Calculated properties

ZrPd₂Ag [Pmmn, orthorhombic] by r²SCAN → real dielectric function ε_1(633 nm) 10, imaginary relative permittivity (2nk) at 633 nm 17
UMoO4 [Cmmm] by r2SCAN+U → Mo-site V_zz 6.21 ×10²¹ V/m², Mo-site field-gradient asymmetry parameter 0.63, Mo quadrupolar coupling constant C_Q (absolute value) 3.30 MHz, highest pure quadrupole resonance frequency of molybdenum 0.929 MHz
Ta2VB4 [Immm] by r²SCAN → rigidity modulus 221 GPa, Young's modulus 530 GPa, Poisson ratio 0.20, mass density 11 g/cm3, inverse volume compressibility 294 GPa, universal anisotropic index 0.08
Ti₆VSb [Amm2, orthorhombic] by r²SCAN → total DOS at the Fermi energy calculated with SOC 0.83 per eV per atom